Computed values

RPA@PBEsol gives Fe4AlGe3 (space group Im-3m) (remark: doubtful: it includes the strain energy of another functional's geometry) a FeAl–FeGe mixing energy (Pm-3m endmembers as reference) of -33.24 meV atom⁻¹.